DFT results

r2SCAN meta-GGA run on Hf4TaOs5 (space group P4/mmm), (111) surface finished: surface energy per unit area = 2.8 J m⁻²
HSE06 hybrid DFT run on MgZn26O27 (space group F-43m) finished: net magnetic moment μ = 0.0 Bohr magnetons per atom
r2SCAN meta-GGA run on Mn11Ge8(001) surface (space group Pnma) finished: electron work function = 4.2 eV
HSE06 hybrid DFT run on In4Se3S2 (space group P3m1) finished: computed direct gap Eg^dir = 1.25 eV